1. O4 Sn1 V1 (space group Cmmm, #65), (100)-oriented surface, 6.5 Å thick layer: GGA-PBEsol surface energy 0.79 J/m2